DFT results

a-InGaZnO4 at a low density of 5.53 g/cm³, O atom (neighbours Zn at 1.93 Å (which has 4 O), In at 2.05 Å (4 O), In at 2.21 Å (5 O), In at 2.59 Å (5 O); 3.42 Å from the defect) at an O vacancy holding one H (charge +1; as H on metal; the missing O was bonded to 2 In and 1 Ga; nearest metals In at 2.1 Å, In at 2.2 Å, Ga at 2.9 Å, Zn at 3.8 Å and Zn at 4.1 Å)
functional: LAK ΔSCF on r2SCAN geometries
remark: not checked against measurements; a learned potential made the glass; without the cell's charged background, about 0.2 eV higher per unit of positive charge
O 1s core-level shift (CLS) from the mean O binding energy in the pristine film: -0.36 eV